Simulation summary

The model's 2 Si atoms bonded to two Si, one Ge and one O in the Si0.75Ge0.25 in a stack of nitrided SiO2 on Si0.75Ge0.25(110) strained to Si was studied in PBEsol on HSE06 geometries (remark: atoms' shifts narrowly missed their lab check; one small model of the interface; the frozen core made Si's shifts 12% too large in test molecules), where its average initial-state Si 2p core-level shift relative to the mean binding energy inside the Si0.75Ge0.25 equals 0.11 eV, its lowest initial-state contribution to the silicon 2p chemical shift from the mean peak position inside the Si0.75Ge0.25 equals 0.09 eV and its top of the range of initial-state Si 2p core-level shifts referenced to the average line inside the Si0.75Ge0.25 equals 0.12 eV.